* Ni grown pseudomorphically on Co(0001): r²SCAN+rVV10 (remark: this method missed its lab check on wetting) energy per atom to add monolayer 1 from the unstrained bulk metal (negative if it wets) -0.14 eV, energy per atom to add monolayer 2 from the unstrained bulk metal 0.07 eV, energy per atom to add monolayer 3 from the unstrained bulk metal -0.03 eV, change in surface energy from the first monolayer, against the bulk metal -0.42 J/m², binding energy per atom of the first monolayer against free atoms (positive if bound) 4.99 eV, energy per atom to bury the first monolayer under the substrate's top layer 0.21 eV
* pseudomorphic V on bare θ-TaN(0001), ending in Ta: RPBE (remark: the same calculation in r2SCAN+rVV10 missed its lab check on wetting) energy per atom to add monolayer 1 from the unstrained bulk metal (negative if it wets) 0.22 eV, energy per atom to add monolayer 2 from the unstrained bulk metal -0.14 eV, energy per atom to add monolayer 3 from the unstrained bulk metal 0.16 eV, change in surface energy from the first monolayer, against the bulk metal 0.47 J/m², binding energy per atom of the first monolayer against free atoms (positive if bound) 4.62 eV
* Ta grown pseudomorphically on Al(100): GGA-PBEsol (remark: the same calculation in r2SCAN+rVV10 missed its lab check on wetting) energy per atom to add monolayer 1 from the unstrained bulk metal (negative if it wets) 0.80 eV, energy per atom to add monolayer 2 from the unstrained bulk metal 0.05 eV, energy per atom to add monolayer 3 from the unstrained bulk metal 0.14 eV, change in surface energy from the first monolayer, against the bulk metal 1.59 J/m², binding energy per atom of the first monolayer against free atoms (positive if bound) 8.13 eV, energy per atom to bury the first monolayer under the substrate's top layer -1.00 eV
* pseudomorphic Ta on clean ZrN(100): GGA-PBEsol (remark: the same calculation in r2SCAN+rVV10 missed its lab check on wetting) energy per atom to add monolayer 1 from the unstrained bulk metal (negative if it wets) 1.44 eV, energy per atom to add monolayer 2 from the unstrained bulk metal -0.43 eV, energy per atom to add monolayer 3 from the unstrained bulk metal -0.32 eV, change in surface energy from the first monolayer, against the bulk metal 2.20 J/m², binding energy per atom of the first monolayer against free atoms (positive if bound) 7.49 eV
* Zn grown pseudomorphically on W(110): rev-vdW-DF2 (remark: the same calculation in r2SCAN+rVV10 missed its lab check on wetting) energy per atom to add monolayer 1 from the unstrained bulk metal (negative if it wets) -0.76 eV, energy per atom to add monolayer 2 from the unstrained bulk metal -0.04 eV, energy per atom to add monolayer 3 from the unstrained bulk metal 0.04 eV, change in surface energy from the first monolayer, against the bulk metal -1.70 J/m², binding energy per atom of the first monolayer against free atoms (positive if bound) 1.86 eV, energy per atom to bury the first monolayer under the substrate's top layer 1.59 eV
* Rh grown pseudomorphically on Ru(0001): RPBE (remark: the same calculation in r2SCAN+rVV10 missed its lab check on wetting) energy per atom to add monolayer 1 from the unstrained bulk metal (negative if it wets) -0.30 eV, energy per atom to add monolayer 2 from the unstrained bulk metal 0.05 eV, energy per atom to add monolayer 3 from the unstrained bulk metal 0.04 eV, change in surface energy from the first monolayer, against the bulk metal -0.75 J/m², binding energy per atom of the first monolayer against free atoms (positive if bound) 5.29 eV, energy per atom to bury the first monolayer under the substrate's top layer 0.44 eV
* pseudomorphic Au on Ag(111): rev-vdW-DF2 (remark: the same calculation in r2SCAN+rVV10 missed its lab check on wetting) energy per atom to add monolayer 1 from the unstrained bulk metal (negative if it wets) -0.13 eV, energy per atom to add monolayer 2 from the unstrained bulk metal 0.04 eV, energy per atom to add monolayer 3 from the unstrained bulk metal 0.04 eV, change in surface energy from the first monolayer, against the bulk metal -0.29 J/m², binding energy per atom of the first monolayer against free atoms (positive if bound) 3.50 eV, energy per atom to bury the first monolayer under the substrate's top layer 0.04 eV
* Pd grown pseudomorphically on Al(100): rev-vdW-DF2 (remark: the same calculation in r2SCAN+rVV10 missed its lab check on wetting) energy per atom to add monolayer 1 from the unstrained bulk metal (negative if it wets) -0.99 eV, energy per atom to add monolayer 2 from the unstrained bulk metal 0.18 eV, energy per atom to add monolayer 3 from the unstrained bulk metal 0.08 eV, change in surface energy from the first monolayer, against the bulk metal -1.93 J/m², binding energy per atom of the first monolayer against free atoms (positive if bound) 5.01 eV, energy per atom to bury the first monolayer under the substrate's top layer -0.40 eV
* pseudomorphic Ir on Rh(111): rev-vdW-DF2 (remark: the same calculation in r2SCAN+rVV10 missed its lab check on wetting) energy per atom to add monolayer 1 from the unstrained bulk metal (negative if it wets) 0.04 eV, energy per atom to add monolayer 2 from the unstrained bulk metal 0.03 eV, energy per atom to add monolayer 3 from the unstrained bulk metal 0.00 eV, change in surface energy from the first monolayer, against the bulk metal 0.10 J/m², binding energy per atom of the first monolayer against free atoms (positive if bound) 7.67 eV, energy per atom to bury the first monolayer under the substrate's top layer -0.07 eV
* Zr grown pseudomorphically on Nb(100): GGA-PBEsol (remark: the same calculation in r2SCAN+rVV10 missed its lab check on wetting) energy per atom to add monolayer 1 from the unstrained bulk metal (negative if it wets) -0.71 eV, energy per atom to add monolayer 2 from the unstrained bulk metal 0.20 eV, energy per atom to add monolayer 3 from the unstrained bulk metal 0.02 eV, change in surface energy from the first monolayer, against the bulk metal -1.06 J/m², binding energy per atom of the first monolayer against free atoms (positive if bound) 7.49 eV, energy per atom to bury the first monolayer under the substrate's top layer 1.15 eV
* Mo grown pseudomorphically on Au(110): rev-vdW-DF2 (remark: the same calculation in r2SCAN+rVV10 missed its lab check on wetting) energy per atom to add monolayer 1 from the unstrained bulk metal (negative if it wets) 2.17 eV, energy per atom to add monolayer 2 from the unstrained bulk metal -0.03 eV, energy per atom to add monolayer 3 from the unstrained bulk metal -0.18 eV, change in surface energy from the first monolayer, against the bulk metal 2.88 J/m², binding energy per atom of the first monolayer against free atoms (positive if bound) 4.59 eV, energy per atom to bury the first monolayer under the substrate's top layer -0.97 eV
* pseudomorphic tantalum on a single layer of MoS2: rev-vdW-DF2 (remark: the same calculation in r2SCAN+rVV10 missed its lab check on wetting) energy per atom to add monolayer 1 from the unstrained bulk metal (negative if it wets) 1.90 eV, energy per atom to add monolayer 2 from the unstrained bulk metal -0.08 eV, energy per atom to add monolayer 3 from the unstrained bulk metal 0.14 eV, change in surface energy from the first monolayer, against the bulk metal 3.49 J/m², binding energy per atom of the first monolayer against free atoms (positive if bound) 6.36 eV